Computed values

At the HSE06 level, a He_i (q = 0) center in ScCu2O4 in I4_1/a (supercell of 28 atoms) shows a density of states N(E) averaged over approximately EF ± 0.4 eV of 0.007 states/eV per atom, a net spin magnetization integrated over the cell of 4 μB and a max. atomic spin moment ms of 0.695 μB.